RaCd2Bi2 (No. 164) / PET-MAD-S 1.6 (machine-learned potential) (remark: without LO-TO splitting) / highest Γ-point phonon frequency 114 cm-1